Calculated properties

At the DFT-PBEsol level, an ordered alloy with Ga substituting for 1 of 16 W atoms in W (space group Im-3m) (uncharged W15Ga ordered cell, symmetry Pm-3m, pulled along [100] under uniaxial stress) shows a true tensile stress at 15% strain of 23.7 GPa and a true tensile stress at 17.5% strain of 21.6 GPa.